Calculated properties

We ran SOGGA on Zn substituting for Pd in WPd12 [Im-3] (1 in 24) and found that its density of states within about 0.4 eV of the Fermi level is 1.006 states/eV per atom.